Relaxed structures from a DFT study of a Ge vacancy near the interface of SiO2 on Si0.75Ge0.25(001) strained to Si

They can include metastable forms and reference structures, such as a clean host or a free molecule. Learned potentials proposed many of the starting structures, and made any amorphous part.

A periodic cell (Ge39H12O138Si226, charge +1, net moment 1 μB), relaxed in HSE06:
415
Lattice="10.8886 10.8886 0 -10.8886 10.8886 0 0.5327 0.1803 30.2467" pbc="T T T"
O 2.79 8.228 0.149
O -8.052 8.218 0.179
O -2.555 2.71 0.276
O -2.579 13.643 0.331
Si 1.637 7.137 0.592
Si -6.931 9.337 0.644
Si 3.922 9.33 0.629
Si 4.412 15.005 0.641
Si 1.679 18.008 0.596
Si 1.309 1.3 0.715
Si 1.272 12.18 0.709
Si -6.449 15.059 0.672
Si -1.443 3.789 0.842
Si -3.433 7.393 0.777
Si -1.759 9.147 0.751
Si 7.256 12.453 0.774
Si -3.411 18.278 0.808
Si -1.72 20.012 0.766
Si -3.674 12.549 0.885
Si -1.5 14.723 0.943
Si 2.802 5.448 1.833
Si 2.83 16.317 1.848
Si 5.575 8.199 1.944
Si -2.57 5.529 1.975
Si -5.3 8.213 1.958
Si 0.074 8.231 1.969
Si 2.815 10.936 1.977
Si -8.037 10.954 1.98
Si 0.126 19.111 1.97
Si 8.298 10.85 2.111
Si -2.617 10.88 2.122
Si 5.682 13.649 2.055
Si -2.623 16.46 2.121
Si 0.057 2.612 2.176
Si 0.059 13.526 2.184
Si -5.192 13.864 2.257
Si 4.186 6.775 3.226
Si 1.496 4.096 3.298
Si -6.676 6.781 3.26
Si -9.384 9.564 3.344
Si 1.457 9.564 3.332
Si -6.648 12.329 3.334
Si 4.219 12.285 3.322
Si 1.529 14.964 3.319
Si -3.892 4.147 3.392
Si -1.196 6.819 3.37
Si 6.857 9.531 3.401
Si -4.033 9.556 3.421
Si -1.132 17.716 3.39
Si -1.303 12.229 3.514
Si 9.619 12.176 3.517
Si -3.972 15.334 3.736
Si 2.871 8.159 4.638
Ge 0.13 5.413 4.747
Si -8.002 8.172 4.66
Si -2.593 8.188 4.717
Si 2.891 13.641 4.712
Si -8.015 13.668 4.677
Ge 5.54 16.336 4.738
Si -2.619 19.006 4.689
Si -2.584 2.751 4.776
Ge 0.104 10.85 4.831
Ge -5.373 10.928 4.793
Ge 5.513 10.894 4.774
Si -2.594 13.716 4.825
Ge 0.172 16.294 4.769
Ge 0.117 21.691 4.82
Ge -3.993 17.37 5.88
Ge -3.944 6.834 6.144
Ge 1.522 6.836 6.107
Si -6.717 9.502 6.133
Si 4.175 9.455 6.106
Ge 1.55 12.254 6.142
Si 4.206 14.961 6.148
Ge 1.562 17.713 6.134
Si -1.232 4.059 6.163
Si -1.273 9.481 6.179
Ge -9.377 12.276 6.169
Ge -3.928 12.284 6.177
Ge 6.93 12.279 6.164
Si -1.154 14.915 6.201
Si -1.297 20.323 6.182
Si -6.783 14.859 6.279
Si 5.555 8.013 7.361
Si 0.105 2.719 7.548
Si -2.582 5.421 7.514
Si 2.858 5.477 7.541
Si -5.339 8.195 7.527
Si 0.115 8.154 7.522
Si 2.876 10.828 7.514
Si 8.288 10.85 7.523
Si -8.033 10.861 7.524
Si 5.555 13.633 7.538
Si -2.563 16.263 7.483
Si 2.893 16.322 7.542
Si 0.121 19.027 7.516
Si -2.576 10.874 7.555
Si -5.286 13.629 7.567
Si 0.177 13.577 7.571
Si 6.916 9.413 8.782
Si 4.196 12.244 8.845
Si -1.242 17.663 8.847
Si 1.51 4.035 8.882
Si -1.238 6.788 8.863
Si 4.226 6.813 8.895
Si -3.96 9.524 8.889
Si 1.494 9.495 8.87
Si -1.23 12.246 8.916
Si 9.623 12.232 8.9
Si -6.714 12.259 8.869
Si 1.547 14.938 8.892
Si -3.9 14.959 8.912
Si 6.956 14.956 8.883
Si 4.215 17.715 8.903
Si 1.48 20.388 8.873
Si -2.587 8.15 10.217
Ge 5.54 10.836 10.191
Ge 0.12 16.274 10.243
Si -2.594 19.019 10.191
Ge 0.123 5.407 10.253
Si 2.86 8.183 10.261
Ge 0.127 10.841 10.284
Ge -5.345 10.907 10.263
Si -8.002 13.62 10.267
Si -2.571 13.609 10.303
Si 2.904 13.599 10.264
Si 8.295 13.613 10.277
Ge -5.299 16.31 10.279
Ge 5.586 16.318 10.275
Si 2.85 19.076 10.266
Ge 0.11 21.737 10.273
Si -1.278 9.46 11.63
Si -1.293 20.343 11.612
Si -1.23 4.047 11.675
Ge -3.908 6.818 11.687
Ge 1.524 6.777 11.669
Si -6.726 9.561 11.661
Si 4.174 9.552 11.654
Ge -9.358 12.241 11.666
Ge 1.545 12.242 11.668
Ge -3.988 12.291 11.713
Ge 6.887 12.252 11.659
Si -6.658 14.945 11.68
Si -1.22 14.944 11.691
Si 4.233 14.94 11.669
Ge -3.906 17.705 11.689
Ge 1.509 17.666 11.662
Si 0.149 2.71 13.024
Si 0.055 8.099 13.001
Si -5.335 8.229 12.978
Si 5.552 8.224 12.98
Si -2.648 10.8 12.981
Si 8.232 10.798 12.963
Si 0.158 13.593 13.03
Si 2.921 16.296 13.047
Si 0.044 18.987 12.992
Si -2.545 5.415 13.076
Si 2.923 5.412 13.059
Si -8.025 10.891 13.12
Si 2.871 10.886 13.117
Si 5.538 13.642 13.131
Si -2.547 16.303 13.084
Si -5.353 13.663 13.16
Si -1.269 12.166 14.234
Si 9.611 12.163 14.219
Si 1.433 9.425 14.306
Si 4.262 17.764 14.346
Si 1.422 20.315 14.3
Si 1.557 4.036 14.385
Si 4.267 6.876 14.358
Si -4.009 9.511 14.411
Si 6.879 9.514 14.405
Si 1.561 14.926 14.387
Si -1.245 6.79 14.478
Si -6.712 12.297 14.548
Si 4.182 12.295 14.541
Si -3.909 15.014 14.49
Si 6.98 14.999 14.468
Si -1.247 17.683 14.48
Si 0.015 10.745 15.578
Si 10.896 10.749 15.569
Si 2.812 8.147 15.694
Si -2.508 13.524 15.675
Si 8.379 13.522 15.665
Si 2.809 19.036 15.683
Ge 0.209 5.401 15.781
Ge -5.113 5.734 15.815
Ge 5.774 5.74 15.832
Si -2.633 8.197 15.794
Si 8.254 8.204 15.79
Ge 0.209 16.289 15.781
Si 3.013 2.959 15.933
Ge -5.306 10.904 15.885
Ge 5.583 10.906 15.883
Si 3.019 13.847 15.932
O 1.053 0.885 16.3
O 1.062 11.763 16.316
Si -0.819 3.617 16.942
Si -0.812 14.504 16.948
Si 4.205 4.593 17.064
Si 1.811 6.561 17.102
Si -6.929 9.604 17.077
Si 3.964 9.609 17.081
Si -1.48 9.741 17.067
Si 9.407 9.748 17.064
Si -3.587 12.045 17.128
Si 7.3 12.049 17.126
Si 4.209 15.483 17.059
Si 1.812 17.452 17.097
Si 0.797 2.013 17.436
O 2.306 2.621 17.428
Si 0.805 12.899 17.443
O 2.314 13.509 17.428
Ge -3.96 7.168 17.506
Ge 6.928 7.18 17.503
O 3.023 5.593 17.624
O -2.518 10.898 17.615
O 8.369 10.904 17.616
O 3.028 16.486 17.616
H -7.867 10.538 17.755
H 3.027 10.543 17.758
H -1.28 4.008 18.285
O -5.865 14.86 18.322
H -1.261 14.894 18.294
O 5.03 14.874 18.322
O 1.087 7.198 18.408
O -0.898 8.952 18.379
O -4.077 12.909 18.419
O 6.812 12.917 18.415
O 1.095 18.095 18.406
O -0.894 19.845 18.371
Si -5.563 8.568 18.616
Si 5.328 8.573 18.621
O 0.298 1.254 18.771
O 0.305 12.15 18.782
Si -4.567 14.297 19.09
Si 6.32 14.299 19.096
O -3.343 15.368 19.135
Si -0.257 18.567 19.143
O -3.343 4.479 19.162
O -1.306 6.426 19.202
Si -0.259 7.674 19.152
O -1.3 17.315 19.18
Si -2.88 6.027 19.402
O -4.974 9.865 19.449
Si -2.875 16.915 19.376
O 5.919 9.867 19.456
O -6.145 7.548 19.767
O 4.741 7.551 19.767
Si 0.032 1.27 20.36
Si 0.03 12.157 20.37
O 0.166 8.167 20.629
O -5.047 14.006 20.586
O 5.831 13.997 20.587
O 0.156 19.058 20.624
O -1.556 12.098 20.742
O 9.336 12.105 20.738
O 0.68 2.63 20.906
Si -5.257 10.427 20.948
O 0.67 13.516 20.927
O -3.139 6.33 20.989
Si 5.637 10.423 20.957
O -10.188 10.803 20.954
O 0.699 10.801 20.963
O -6.243 11.699 21.012
O 4.642 11.688 21.024
O -3.137 17.218 20.96
O -7.625 13.887 21.249
O 3.255 13.874 21.255
Si -6.329 7.692 21.376
Si 4.565 7.686 21.377
Si 4.712 13.244 21.466
Si -6.171 13.252 21.46
Si 0.044 9.459 21.591
O -3.85 10.903 21.553
O 7.042 10.911 21.557
Si 0.043 20.352 21.586
O 1.595 4.986 21.664
O 3.047 7.281 21.744
O 1.598 15.872 21.667
O 3.043 18.169 21.738
Si 1.789 3.367 21.808
O -5.967 9.223 21.775
O 4.939 9.213 21.784
O -1.538 9.724 21.831
O 9.353 9.736 21.838
Si -2.299 11.149 21.839
Si 8.594 11.162 21.84
Si 1.786 14.255 21.818
O -5.358 6.712 22.203
O 5.536 6.694 22.19
Si -3.869 6.144 22.431
Si -3.859 17.019 22.401
Si 2.329 6.098 22.579
Si 2.33 16.988 22.579
O -3.922 4.593 22.905
O -3.897 15.465 22.868
O 0.771 9.181 22.994
O -5.664 13.438 22.986
O 5.22 13.434 22.989
O 0.777 20.072 22.985
O 1.533 2.828 23.304
O -2.164 11.826 23.289
O 8.728 11.851 23.285
O 1.535 13.728 23.321
O 3.468 5.281 23.384
O 3.464 16.174 23.395
O -3.181 7.006 23.619
O -3.158 17.873 23.584
O 1.33 6.727 23.672
O 1.33 17.618 23.669
Si -4.676 14.409 23.826
Si 6.19 14.407 23.846
H 1.982 3.23 24.052
H 1.942 14.172 24.067
Si 0.657 8.101 24.183
Si 0.661 18.994 24.176
O -0.874 7.794 24.512
O -0.868 18.684 24.503
Si -2.79 12.12 24.737
Si 8.091 12.119 24.734
O -3.667 13.474 24.664
O 7.206 13.47 24.677
Si 3.932 5.13 24.91
O 5.302 15.226 24.922
O -5.542 15.256 24.9
Si 3.924 16.054 24.926
Si -2.302 18.138 24.93
Si -2.31 7.27 24.958
O -3.692 10.85 25.215
O 7.188 10.832 25.175
O 1.365 8.673 25.497
O 1.371 19.566 25.488
O 2.771 4.208 25.577
O 4.067 6.576 25.598
O 2.719 15.229 25.639
O 4.134 17.517 25.563
O -1.547 12.374 25.736
O 9.33 12.366 25.744
O -2.157 16.736 25.743
O -2.169 5.863 25.763
O -2.93 8.415 25.938
O 7.941 8.387 25.894
O 5.431 8.854 25.972
O -5.43 8.904 26.077
H -8.034 10.628 26.114
H 2.828 10.641 26.117
Si -3.977 9.619 26.234
Si 6.878 9.579 26.16
O 0.777 2.705 26.425
O 0.768 13.617 26.395
Si -6.332 7.702 26.698
Si 4.54 7.686 26.675
Si -8.742 9.466 26.661
Si 2.138 9.47 26.666
Si -0.728 2.264 26.873
Si 2.041 3.599 26.879
Si -0.725 13.164 26.866
Si 2.029 14.49 26.896
O -1.52 3.646 27.21
Si -1.923 5.22 27.225
O -1.524 14.536 27.223
Si -1.908 16.116 27.215
O -7.664 8.407 27.289
O 3.234 8.423 27.286
O 3.136 13.524 27.562
O 6.922 10.197 27.665
O -3.9 10.279 27.73
O -7.771 13.58 27.666
O -5.586 15.086 27.697
O 5.299 15.065 27.676
O 1.607 4.831 27.816
O -5.506 6.856 27.819
O 5.397 6.876 27.8
O 1.074 9.978 27.782
O 1.082 20.874 27.769
O -0.725 6.064 27.943
O -0.681 16.954 27.894
O -5.526 12.376 27.993
O 5.382 12.361 27.999
O 1.587 15.596 27.975
O -3.288 5.388 28.065
O -0.54 12.113 28.095
O 10.334 12.098 28.101
O -3.272 16.303 28.058
Si 4.574 13.733 28.258
Si -6.3 13.758 28.303
Si -4.85 16.383 28.355
Si 6.024 16.356 28.354
Si 6.159 11.139 28.733
Si 0.563 5.567 28.792
Si 0.123 10.801 28.793
Si 11.031 10.802 28.795
Si -4.733 11.196 28.778
Si 0.548 16.473 28.837
O -0.991 9.796 29.424
O 9.944 9.781 29.443
O 1.36 6.77 29.516
O 1.4 17.673 29.506
H -3.183 7.337 29.592
O -5.771 10.224 29.556
O 5.106 10.22 29.554
H -3.104 18.144 29.629
O 7.228 11.829 29.72
O -3.792 11.97 29.842
O 4.4 14.036 29.843
O 0.022 4.492 29.862
O -6.382 14.03 29.904
H 2.414 2.45 30.028
H 2.353 13.308 29.985
O -0.111 15.557 29.98
O -5.087 16.299 29.966
O 5.788 16.256 29.961
O -9.891 11.286 30.075
O 0.948 11.263 30.101

A periodic cell (Ge39H12O138Si226), relaxed in HSE06:
415
Lattice="10.8886 10.8886 0 -10.8886 10.8886 0 0.5327 0.1803 30.2467" pbc="T T T"
O -8.086 8.225 0.216
O 2.814 8.203 0.152
O -2.524 2.674 0.335
O -2.55 13.587 0.258
Si 1.69 7.087 0.614
Si 3.95 9.293 0.645
Si -6.5 14.956 0.566
Si 1.658 17.998 0.634
Si 1.308 1.302 0.739
Si -6.949 9.339 0.669
Si 4.423 15.013 0.656
Si -3.386 18.305 0.699
Si -1.709 20.019 0.747
Si -3.411 7.385 0.81
Si -1.714 9.124 0.785
Si 1.286 12.146 0.753
Si 7.264 12.43 0.812
Si -3.642 12.473 0.785
Si -1.422 3.769 0.893
Si -1.476 14.676 0.87
Si 2.88 5.391 1.831
Si 5.618 8.14 1.916
Si 2.829 16.313 1.868
Si -2.556 5.517 2.008
Si -5.298 8.212 1.968
Si 0.122 8.185 1.987
Si 2.837 10.891 1.999
Si -8.057 10.953 2.02
Si -2.642 16.442 1.959
Si 0.079 19.092 2.008
Si 8.303 10.815 2.145
Si -2.6 10.87 2.116
Si 5.685 13.645 2.073
Si -5.221 13.709 2.054
Si 0.093 2.61 2.233
Si 0.038 13.504 2.191
Si 4.525 6.474 3.208
Si 1.576 4.087 3.338
Si -6.68 6.786 3.276
Si -6.655 12.348 3.347
Si 4.216 12.277 3.337
Si 1.503 14.958 3.323
Si -3.889 4.14 3.416
Si -1.17 6.803 3.397
Si 1.551 9.466 3.366
Si 6.845 9.479 3.418
Si -9.418 9.557 3.364
Si -4.03 9.564 3.425
Si -4.249 15.393 3.36
Si -1.249 17.679 3.385
Si 9.626 12.164 3.539
Si -1.364 12.27 3.537
Si 3.047 7.993 4.636
Si -8.019 8.176 4.67
Si -2.583 8.19 4.717
Si 2.874 13.64 4.716
Si -2.774 13.84 4.742
Ge 0.117 16.296 4.75
Si -2.572 2.748 4.794
Ge 0.18 5.41 4.764
Ge 0.115 10.832 4.804
Ge -5.373 10.941 4.795
Ge 5.515 10.877 4.782
Si -7.825 13.829 4.764
Ge 5.537 16.338 4.75
Si -2.765 18.886 4.761
Ge 0.125 21.704 4.868
Ge -3.939 6.84 6.147
Ge 1.592 6.812 6.136
Si 4.178 9.445 6.129
Si -6.726 9.516 6.134
Ge 1.511 12.268 6.142
Ge -9.294 12.353 6.144
Ge 1.52 17.713 6.123
Si -1.205 4.06 6.17
Si -1.264 9.49 6.179
Ge -3.967 12.35 6.177
Ge 6.93 12.274 6.171
Si -1.276 14.958 6.159
Si 4.191 14.964 6.15
Si -6.375 15.272 6.214
Ge -4.27 17.359 6.181
Si -1.35 20.286 6.181
Si -2.57 5.424 7.51
Si 5.521 8.134 7.549
Si -5.345 8.203 7.52
Si 0.142 8.157 7.506
Si 2.849 10.837 7.503
Si -8.031 10.888 7.53
Si -2.587 10.909 7.523
Si 8.29 10.857 7.541
Si 0.095 13.609 7.526
Si 5.548 13.636 7.536
Si 2.863 16.329 7.531
Si 0.097 19.033 7.526
Si 0.145 2.732 7.555
Si 2.926 5.464 7.58
Si -5.315 13.69 7.592
Si -2.615 16.282 7.557
Si 4.179 12.252 8.84
Si 1.544 4.061 8.889
Si -1.222 6.798 8.854
Si -3.964 9.548 8.87
Si 1.486 9.505 8.883
Si 6.923 9.495 8.881
Si 9.644 12.249 8.893
Si -6.706 12.293 8.869
Si -1.254 12.262 8.915
Si 1.497 14.947 8.864
Si 6.957 14.962 8.877
Si -1.26 17.682 8.877
Si 4.198 17.723 8.891
Si 1.473 20.405 8.863
Si 4.18 6.858 8.983
Si -3.902 14.938 8.974
Si -2.585 8.166 10.195
Ge 5.52 10.892 10.243
Si 2.871 13.612 10.24
Si -2.597 19.041 10.234
Ge 0.133 5.414 10.25
Si 2.825 8.216 10.324
Ge -5.351 10.925 10.254
Ge 0.111 10.858 10.279
Si -8.004 13.624 10.286
Si -2.569 13.605 10.347
Si 8.301 13.625 10.273
Ge -5.307 16.327 10.307
Ge 0.105 16.285 10.253
Ge 5.577 16.326 10.261
Si 2.842 19.089 10.258
Ge 0.109 21.746 10.28
Si -1.29 9.471 11.629
Si 9.6 9.474 11.635
Si -1.228 4.064 11.671
Ge -3.911 6.832 11.668
Ge 1.498 6.788 11.699
Si -6.726 9.574 11.653
Si 4.162 9.582 11.688
Ge -9.36 12.251 11.676
Ge -4 12.287 11.732
Ge 1.533 12.253 11.668
Ge 6.887 12.293 11.682
Si 4.215 14.949 11.654
Si -6.666 14.955 11.698
Si -1.22 14.952 11.714
Ge -3.913 17.716 11.715
Ge 1.506 17.677 11.66
Si 0.142 2.719 13.029
Si 0.033 8.113 13.016
Si -5.34 8.237 12.969
Si 5.545 8.24 12.998
Si -2.656 10.802 12.993
Si 8.224 10.817 12.974
Si 0.158 13.602 13.044
Si 2.914 16.307 13.044
Si 0.047 18.997 13.002
Si -2.553 5.427 13.068
Si 2.913 5.422 13.075
Si -8.028 10.897 13.123
Si 2.856 10.909 13.136
Si 5.523 13.67 13.138
Si -2.55 16.313 13.101
Si -5.361 13.67 13.173
Si -1.274 12.172 14.241
Si 9.604 12.178 14.23
Si 1.42 9.437 14.315
Si 4.261 17.773 14.341
Si 1.424 20.322 14.306
Si 1.548 4.043 14.396
Si 4.258 6.888 14.369
Si -4.017 9.512 14.415
Si 6.876 9.528 14.416
Si 1.563 14.936 14.394
Si -1.261 6.798 14.485
Si -3.914 15.019 14.5
Si 6.972 15.02 14.469
Si -1.245 17.693 14.488
Si -6.719 12.303 14.557
Si 4.174 12.315 14.552
Si 0.007 10.755 15.588
Si 10.895 10.759 15.57
Si 2.802 8.16 15.703
Si -2.512 13.53 15.682
Si 8.368 13.537 15.671
Si 2.809 19.042 15.686
Ge 0.198 5.41 15.788
Ge -5.12 5.746 15.817
Ge 5.767 5.747 15.837
Si -2.642 8.204 15.802
Si 8.258 8.217 15.794
Ge 0.208 16.298 15.788
Si 3.005 2.965 15.943
Ge -5.313 10.909 15.889
Ge 5.576 10.919 15.889
Si 3.015 13.862 15.944
O 1.056 0.896 16.295
O 1.06 11.769 16.325
Si -0.826 3.624 16.95
Si -0.816 14.512 16.952
Si 4.196 4.602 17.069
Si 1.803 6.57 17.106
Si -6.93 9.606 17.084
Si 3.96 9.617 17.089
Si -1.488 9.749 17.074
Si 9.407 9.76 17.07
Si -3.594 12.05 17.13
Si 7.293 12.058 17.129
Si 4.205 15.497 17.064
Si 1.811 17.461 17.101
Si 0.791 2.017 17.435
O 2.298 2.628 17.441
Si 0.8 12.908 17.446
O 2.307 13.519 17.44
Ge -3.966 7.172 17.507
Ge 6.933 7.183 17.499
O 3.014 5.602 17.631
O -2.527 10.904 17.627
O 8.367 10.916 17.62
O 3.027 16.499 17.63
H -7.869 10.534 17.768
H 3.031 10.546 17.785
H -1.276 4.006 18.3
O -5.875 14.871 18.332
H -1.26 14.9 18.302
O 5.027 14.883 18.325
O 1.084 7.209 18.417
O -0.907 8.96 18.387
O -4.088 12.915 18.42
O 6.804 12.918 18.426
O 1.091 18.107 18.407
O -0.901 19.857 18.383
Si -5.564 8.565 18.618
Si 5.339 8.577 18.613
O 0.288 1.24 18.76
O 0.295 12.155 18.784
Si -4.575 14.303 19.091
Si 6.314 14.304 19.097
O -3.349 15.372 19.141
Si -0.261 18.574 19.146
O -3.345 4.478 19.163
O -1.309 6.429 19.2
Si -0.266 7.68 19.154
O -1.302 17.322 19.187
Si -2.884 6.029 19.394
Si -2.879 16.92 19.379
O -4.97 9.859 19.456
O 5.93 9.87 19.453
O -6.144 7.545 19.772
O 4.766 7.549 19.764
Si 0.026 1.266 20.349
Si 0.019 12.162 20.369
O 0.154 8.17 20.634
O -5.053 14.004 20.587
O 5.82 14.008 20.589
O 0.159 19.059 20.628
O -1.566 12.099 20.744
O 9.332 12.101 20.735
O 0.672 2.634 20.879
O 0.655 13.522 20.927
O -3.143 6.328 20.982
Si -5.259 10.421 20.951
Si 5.64 10.427 20.95
O -10.189 10.807 20.956
O 0.691 10.807 20.964
O -6.249 11.691 21.007
O 4.643 11.69 21.012
O -3.137 17.213 20.967
O -7.635 13.876 21.238
O 3.243 13.867 21.253
Si -6.326 7.687 21.379
Si 4.577 7.69 21.37
Si -6.179 13.245 21.452
Si 4.703 13.244 21.46
O 1.592 4.994 21.615
Si 0.038 9.464 21.594
O -3.857 10.904 21.562
O 7.041 10.913 21.56
Si 0.046 20.353 21.589
O 3.052 7.288 21.716
O 1.591 15.873 21.662
O 3.044 18.167 21.74
Si 1.778 3.376 21.779
O -5.964 9.217 21.782
O 4.94 9.218 21.778
O -1.542 9.73 21.844
O 9.356 9.733 21.84
Si -2.306 11.154 21.845
Si 8.594 11.159 21.839
Si 1.776 14.255 21.817
O -5.357 6.703 22.206
O 5.541 6.704 22.2
Si -3.869 6.125 22.421
Si -3.858 17.014 22.408
Si 2.329 6.1 22.536
Si 2.328 16.985 22.575
O -3.919 4.569 22.881
O -3.907 15.458 22.872
O 0.775 9.186 22.992
O -5.673 13.425 22.979
O 5.209 13.426 22.986
O 0.785 20.075 22.987
O 1.505 2.856 23.28
O 3.465 5.269 23.331
O -2.173 11.837 23.292
O 8.732 11.846 23.284
O 1.523 13.728 23.318
O 3.464 16.162 23.378
O 1.337 6.722 23.638
O -3.172 6.967 23.616
O -3.15 17.859 23.594
O 1.333 17.617 23.669
Si -4.692 14.399 23.822
Si 6.193 14.394 23.832
H 1.93 3.282 24.028
H 1.954 14.149 24.065
Si 0.664 8.089 24.167
Si 0.669 18.996 24.178
O -0.865 7.77 24.483
O -0.863 18.695 24.502
Si -2.803 12.113 24.743
Si 8.087 12.104 24.732
O -3.691 13.462 24.672
O 7.2 13.453 24.668
Si 3.91 5.144 24.866
Si -2.294 7.239 24.946
O -5.576 15.248 24.878
O 5.319 15.231 24.907
Si 3.92 16.021 24.909
Si -2.289 18.132 24.936
O -3.697 10.83 25.206
O 7.188 10.815 25.167
O 2.717 4.27 25.538
O 4.063 6.601 25.526
O 1.367 8.647 25.489
O 1.382 19.563 25.491
O 2.735 15.14 25.586
O 4.083 17.472 25.579
O 9.316 12.348 25.749
O -1.559 12.367 25.741
O -2.121 16.73 25.742
O -2.135 5.847 25.77
O -2.919 8.389 25.908
O 7.945 8.375 25.902
O -5.432 8.84 25.995
O 5.438 8.85 25.978
H -8.01 10.619 26.095
H 2.828 10.616 26.11
Si -3.99 9.571 26.191
Si 6.885 9.571 26.168
O 0.754 2.716 26.361
O 0.777 13.585 26.416
Si 4.539 7.668 26.645
Si -6.333 7.67 26.679
Si 2.138 9.445 26.661
Si -8.72 9.466 26.658
Si 2.034 3.578 26.826
Si -0.729 2.258 26.86
Si -0.723 13.14 26.875
Si 2.041 14.473 26.883
O -1.529 3.628 27.217
Si -1.899 5.21 27.238
O -1.507 14.523 27.22
Si -1.894 16.101 27.216
O -7.641 8.407 27.286
O 3.235 8.396 27.273
O -7.748 13.502 27.492
O 3.143 13.532 27.589
O -5.557 15.018 27.604
O 5.384 6.814 27.741
O -3.945 10.174 27.703
O 6.935 10.201 27.666
O 5.332 15.045 27.68
O -5.491 6.839 27.796
O 1.073 9.95 27.774
O 1.117 20.886 27.769
O 1.636 4.742 27.86
O -0.675 6.024 27.948
O -5.515 12.307 27.925
O 1.619 15.657 27.884
O -0.688 16.942 27.925
O 5.38 12.345 28.025
O -3.275 16.275 28.029
O -0.516 1.219 28.088
O -3.265 5.398 28.073
O -0.547 12.075 28.091
Si -6.302 13.692 28.18
Si 4.588 13.728 28.277
Si -4.859 16.321 28.294
Si 6.043 16.348 28.356
Si -4.742 11.131 28.739
Si 0.596 5.512 28.82
Si 0.138 10.779 28.799
Si 11.06 10.812 28.794
Si 6.175 11.129 28.754
Si 0.575 16.451 28.821
O 9.964 9.797 29.426
O 1.417 6.701 29.54
O -0.957 9.77 29.452
O 1.393 17.646 29.537
H -3.137 18.246 29.513
H -3.148 7.329 29.621
O -5.795 10.222 29.569
O 5.14 10.191 29.573
O 7.245 11.828 29.735
O -3.719 11.882 29.73
O -6.474 13.983 29.759
O 0.019 4.461 29.889
O 4.415 14.045 29.855
O -0.022 15.428 29.906
O -5.122 16.22 29.894
H 2.392 2.458 30.046
O 5.795 16.26 29.961
O -9.881 11.29 30.084
O 0.992 11.262 30.075
H 2.407 13.299 30.077
